WMoRh2Co4 [Amm2]
functional: DFT-r2SCAN
density of states within about 0.4 eV of the Fermi level: 0.636 states/eV per atom
spin polarisation near the Fermi level: -4.11 %
largest spin moment on one atom: 1.266 μB

MnPt7Ge2 (100) [I4/mmm, no. 139], slab thickness = 5.9 Å
functional: DFT-HSE06
calculated band gap: 0.00 eV

TiVN [Cmmm]
functional: PBEsol+DMFT
largest lasting moment of a d shell in the paramagnet: 0.326 μB
largest instantaneous moment of a d shell: 1.889 μB
mass enhancement of the quasiparticles: 1.356

Ba4PdZn3 [Pmm2, no. 25], point defect V_Zn^{0} (site 1 of 3), vs. pure elements, 32 atoms/cell
functional: WC
remark: doubtful: it includes the strain energy of another functional's geometry
formation energy: 1.08 eV

Y4Al4O11 [Pm, no. 6], point defect Zr_Y (site 1 of 4), on 1 of 8 sublattice sites
functional: DFT-HSE06
calculated widest gap near the Fermi level: 2.915 eV
calculated gap between filled and empty levels: 1.810 eV
net spin moment of the cell: 1 μB
largest spin moment on one atom: 0.536 μB

ScRuGa5 [P4/mmm, no. 123], point defect V_Sc^{0}, 28-site supercell
functional: DFT-r2SCAN
mean outward shift of the defect site's first shell of neighbours: -0.064 Å
largest shift of a host atom: 0.102 Å

La2Pd4Zn3In [P-4m2, no. 115]
functional: DFT-PBEsol
density of states within about 0.4 eV of the Fermi level: 0.576 states/eV per atom

Cr4InAlC2 (11-20) [P-6m2, no. 187], slab thickness = 7.2 Å
functional: DFT-PBEsol
net magnetic moment: 0.46 μB per atom

PbRu2ZrO6 [R3, no. 146]
functional: DFT-PBEsol
density of states within about 0.4 eV of the Fermi level: 0.587 states/eV per atom
spin polarisation near the Fermi level: -33.48 %
largest spin moment on one atom: 0.636 μB

Fe7PdB4 [Imma, no. 74], dopant pair: middle
functional: HSEsol
density of states within about 0.4 eV of the Fermi level: 0.310 states/eV per atom
spin polarisation near the Fermi level: -22.89 %
net spin moment of the cell: 36.88 μB
largest spin moment on one atom: 2.974 μB

InSnI3 [C2/m, no. 12]
functional: r²SCAN+SOC
remark: doubtful: it includes the strain energy of another functional's geometry
formation energy: -0.64 eV per atom

ordered Cd0.5Hg0.5Te (11-20) [P3m1, no. 156], slab thickness = 6.9 Å
functional: DFT-HSE06
ionization potential: 5.76 eV

NiCuAl (001) [Cmcm, no. 63], slab thickness = 3.8 Å
functional: DFT-r2SCAN
surface energy: 2.04 J/m²

YAlN2 [P-4m2], neutral Al-on-Y antisite, 32-atom cell, from the pure elements
functional: DFT (LDA)
remark: doubtful: it includes the strain energy of another functional's geometry
formation energy: 0.28 eV

Pd2BiTe3 [P-3m1], Mo substituting for Bi, 1 in 6
functional: DFT-HSE06
density of states within about 0.4 eV of the Fermi level: 0.403 states/eV per atom

HfRh6Al5 [Cmmm], (010) surface, 12.6 Å film
functional: r²SCAN+SOC
remark: doubtful: it includes the strain energy of another functional's geometry
surface energy: 1.90 J/m²

InSn3 [I4/mmm, no. 139], point defect Ag_In, on 1 of 9 sublattice sites
functional: MS-PBEl
remark: doubtful: it includes the strain energy of another functional's geometry
substitution energy: 0.31 eV

NbVC (100) [Pnma, no. 62], slab thickness = 15.7 Å
functional: vdW-DF3-opt2
work function: 3.77 eV

ordered CdS0.4Se0.6 [I-4m2, no. 119]
functional: r²SCAN+D3(BJ)
formation energy: -0.78 eV per atom

Sn6GeSi5 [Pm], Sb substituting for Sn (site 3 of 6), 1 in 12
functional: DFT-HSE06
remark: doubtful: it includes the strain energy of another functional's geometry
substitution energy: 0.44 eV

In7FeSe8 [Cm], far pair
functional: PET-OMat-S+D3(BJ) (machine-learned potential)
interaction energy of the pair (negative for attraction): -0.076 eV

La2NiAgZn (010) [P21/m, no. 11], slab thickness = 6.7 Å
functional: DFT-HSE06
work function: 3.07 eV

Ca2Mg2CuSe5 [Imm2, no. 44]
functional: DFT-r2SCAN
volume: 22.2 Å³ per atom

CaZrP2 [R-3m, no. 166], point defect Sc_Zr, on 1 of 7 sublattice sites
functional: DFT-PBEsol
density of states within about 0.4 eV of the Fermi level: 0.218 states/eV per atom